1. a-In–Ga–Zn–O with cation ratio In:Ga:Zn = 1:3:2, O atom (bonded to 2 In and 2 Ga; 2.46 Å from the defect) at an O vacancy holding one H (charge -1; as H on metal; the missing O was bonded to 1 In, 1 Ga and 2 Zn; nearest metals Zn at 1.4 Å, Ga at 1.6 Å, Zn at 2.3 Å, In at 2.4 Å and Ga at 3.4 Å): LAK on r2SCAN geometries (remark: such values missed their lab check; a learned potential made the glass; it may ionize in a larger cell; metals trap two of the electrons, and in HSE06 such forms are almost never as stable as charge +1) C_Q(¹⁷O) 2.33 MHz
2. amorphous ternary oxide containing indium and gallium in a mole ratio of 3 to 1, O atom (of a hydroxyl; neighbours In at 2.14 Å (which has 6 O), In at 2.25 Å (6 O), In at 2.27 Å (6 O); H at 0.995 Å; 0.99 Å from the defect) at an O vacancy holding two H (charge +2; as one H on metal and a hydroxyl; the missing O was bonded to 1 In and 2 Ga; nearest metals In at 1.8 Å, Ga at 1.8 Å, Ga at 2.7 Å, Ga at 2.9 Å and Ga at 3.5 Å): HSE06 on r2SCAN geometries (remark: such values missed their lab check; a learned potential made the glass) C_Q(¹⁷O) -4.53 MHz, electric-field-gradient (EFG) asymmetry η 0.48
3. amorphous InGaZnO₄ cooled from the melt at 3 K/ps, O atom (bonded to 2 In and 1 Ga at 1.84 to 2.11 Å), sample 3, generated by quenching, no defect introduced: r2SCAN (remark: such values missed their lab check; a learned potential made the glass) C_Q(¹⁷O) 5.98 MHz, electric-field-gradient (EFG) asymmetry η 0.04
4. Ga₂O₃ in the amorphous phase, O atom (bonded to 3 Ga at 1.82 to 1.92 Å) (the lower in coupling of 2 such), sample 2, generated by quenching, no defect introduced: LAK on r2SCAN geometries (remark: such values missed their lab check; a learned potential made the glass) C_Q(¹⁷O) 4.66 MHz
5. amorphous ternary oxide containing indium and gallium in a mole ratio of 1 to 5, O atom (bonded to 3 Ga; 3.20 Å from the defect) at interstitial H (charge -1; as a hydroxyl; nearest metals Ga at 2.4 Å, Ga at 2.7 Å, In at 2.7 Å, Ga at 2.9 Å and Ga at 3.6 Å): LAK on r2SCAN geometries (remark: such values missed their lab check; a learned potential made the glass; metals trap two of the electrons, and in HSE06 such forms are almost never as stable as charge +1; includes a lasting rearrangement of the glass) C_Q(¹⁷O) 4.83 MHz
6. In₂O₃ in the amorphous phase, O atom (bonded to 3 In at 2.06 to 2.10 Å), sample 3, generated by quenching, no defect introduced: LAK on r2SCAN geometries (remark: such values missed their lab check; a learned potential made the glass) C_Q(¹⁷O) 3.67 MHz
7. a-In–Ga–Zn–O with cation ratio In:Ga:Zn = 1:3:6, O atom (bonded to 2 In and 1 Zn; 3.19 Å from the defect) at interstitial H (charge +1; as a hydroxyl; nearest metals Ga at 2.4 Å, In at 2.6 Å, In at 2.6 Å, Zn at 2.7 Å and Zn at 2.9 Å): LAK on r2SCAN geometries (remark: such values missed their lab check; a learned potential made the glass) C_Q(¹⁷O) 4.34 MHz
8. a-In–Ga–Zn–O with cation ratio In:Ga:Zn = 1:1:2, O atom (bonded to 1 In and 2 Zn; 2.61 Å from the defect) at an O vacancy holding two H (charge 0; as two H on metals; the missing O was bonded to 2 In and 2 Zn; nearest metals Zn at 2.1 Å, Zn at 2.2 Å, In at 2.2 Å, In at 2.5 Å and Zn at 3.5 Å): LAK on r2SCAN geometries (remark: such values missed their lab check; a learned potential made the glass) C_Q(¹⁷O) 3.46 MHz
9. amorphous In-Ga-Zn oxide (In:Ga:Zn = 3:1:1), O atom (bonded to 3 In; 3.77 Å from the defect) at interstitial H (charge +1; as a hydroxyl; nearest metals In at 2.5 Å, In at 2.8 Å, In at 2.9 Å, In at 3.1 Å and In at 3.1 Å): r2SCAN (remark: such values missed their lab check; a learned potential made the glass) C_Q(¹⁷O) 3.02 MHz, electric-field-gradient (EFG) asymmetry η 0.85
10. amorphous ternary oxide containing indium and zinc in a mole ratio of 1 to 3, O atom (bonded to 1 In and 3 Zn; 3.33 Å from the defect) at an O vacancy holding two H (charge +2; as one H on metal and a hydroxyl; the missing O was bonded to 2 In and 2 Zn; nearest metals Zn at 1.8 Å, Zn at 2.3 Å, In at 2.5 Å, In at 2.6 Å and Zn at 2.8 Å): r2SCAN (remark: such values missed their lab check; a learned potential made the glass) C_Q(¹⁷O) -2.48 MHz, electric-field-gradient (EFG) asymmetry η 0.88
11. amorphous ternary oxide containing indium and zinc in a mole ratio of 2 to 1, O atom (bonded to 1 In and 3 Zn at 1.92 to 2.14 Å), sample 2, generated by quenching, no defect introduced: HSE06 on r2SCAN geometries (remark: such values missed their lab check; a learned potential made the glass) C_Q(¹⁷O) 1.45 MHz
12. a-In–Ga–Zn–O with cation ratio In:Ga:Zn = 2:2:1, O atom (bonded to 1 In and 2 Ga at 1.85 to 2.11 Å), sample 8, generated by quenching, no defect introduced: r2SCAN (remark: such values missed their lab check; a learned potential made the glass) C_Q(¹⁷O) 5.15 MHz, electric-field-gradient (EFG) asymmetry η 0.24
13. a-In–Ga–Zn–O with cation ratio In:Ga:Zn = 4:1:1, O atom (bonded to 1 In and 2 Zn; 3.17 Å from the defect) at interstitial H (charge -1; as H on metal; nearest metals Zn at 1.7 Å, In at 2.1 Å, Ga at 2.2 Å, In at 3.2 Å and In at 3.7 Å): HSE06 on r2SCAN geometries (remark: such values missed their lab check; a learned potential made the glass; usually not the lowest form at this charge; includes a lasting rearrangement of the glass) C_Q(¹⁷O) 3.74 MHz
14. a-In–Ga–Zn–O with cation ratio In:Ga:Zn = 4:2:3, O atom (neighbours Zn at 1.89 Å (which has 3 O), Zn at 1.99 Å (4 O), Zn at 2.09 Å (4 O), In at 2.17 Å (5 O); 2.84 Å from the defect) at an O vacancy holding one H (charge +1; as H on metal; the missing O was bonded to 1 In, 1 Ga and 1 Zn; nearest metals Ga at 1.8 Å, In at 2.1 Å, Zn at 2.4 Å, In at 3.2 Å and Zn at 3.3 Å): HSE06 on r2SCAN geometries (remark: such values missed their lab check; a learned potential made the glass) C_Q(¹⁷O) -1.75 MHz, electric-field-gradient (EFG) asymmetry η 0.75
15. a-In–Ga–Zn–O with cation ratio In:Ga:Zn = 5:1:3, O atom (bonded to 3 In and 1 Ga; 3.43 Å from the defect) at an O vacancy (charge 0; the missing O was bonded to 2 In, 1 Ga and 1 Zn; nearest metals Ga at 1.7 Å, Zn at 1.7 Å, In at 2.5 Å, In at 3.0 Å and Ga at 3.5 Å): r2SCAN (remark: such values missed their lab check; a learned potential made the glass) C_Q(¹⁷O) 2.30 MHz, electric-field-gradient (EFG) asymmetry η 0.56
16. amorphous ternary oxide containing indium and zinc in a mole ratio of 1 to 5, O atom (bonded to 4 Zn; 2.71 Å from the defect) at interstitial H (charge +1; as a hydroxyl; nearest metals Zn at 2.4 Å, Zn at 2.5 Å, Zn at 2.5 Å, Zn at 2.6 Å and Zn at 2.7 Å): LAK on r2SCAN geometries (remark: such values missed their lab check; a learned potential made the glass; includes a lasting rearrangement of the glass) C_Q(¹⁷O) 2.20 MHz